DFT results

[TASK] N in place of O near the interface of amorphous SiO2 atop amorphous InGaZnO4 in model 2, depth in a-InGaZnO4 = 3.5 Å, relative to interface 2 (remark: one site in one model; a metastable level in HSE06; the glass itself may hold the carrier; includes a wider rearrangement of the stack; the same calculation in HSE06 missed its lab check): thermodynamic charge-state transition energy (+3/+2) measured from the valence band top of amorphous InGaZnO4 = 1.57 eV, thermodynamic charge-state transition energy (+2/+1) measured from the valence band top of amorphous InGaZnO4 = 0.22 eV